With DFT (PBEsol), we obtain for rock-salt yttrium bismuthide a C<sub>44</sub> of 20.93 GPa, a ν<sub>H</sub> of 0.262, a longitudinal acoustic velocity (polycrystalline average) of 3.582 km/s, a transverse sound velocity v<sub>t</sub> of the polycrystalline aggregate of 2.034 km/s and a Debye temperature from elastic constants of 215.8 K.
With MACE-MPA-0 (machine-learned potential), we obtain for indium arsenate in P3<sub>1</sub>21 a C<sub>44</sub> of 14.88 GPa, a ν<sub>H</sub> of 0.232, a longitudinal acoustic velocity (polycrystalline average) of 2.995 km/s, a transverse sound velocity v<sub>t</sub> of the polycrystalline aggregate of 1.768 km/s and a Debye temperature from elastic constants of 225.3 K.
Calculations on L10 PdAu with EAM (force field) yield a C<sub>44</sub> of 56.09 GPa, a ν<sub>H</sub> of 0.401, a longitudinal acoustic velocity (polycrystalline average) of 3.782 km/s, a transverse sound velocity v<sub>t</sub> of the polycrystalline aggregate of 1.540 km/s and a Debye temperature from elastic constants of 206.7 K.
With DFT (PBE), we obtain for face-centered cubic gold a C<sub>44</sub> of 28.35 GPa. In experiments on it, the C44 is 42 GPa (fcc).